First-principles data

At the hybrid DFT (HSE06) level, the (100) surface of tetragonal Ta₅Mo₂ in I4/mmm, no. 139 (4.8-Å-thick slab) (remark: doubtful: it includes the strain energy of another functional's geometry) shows a surface formation energy of 3.06 J m-2.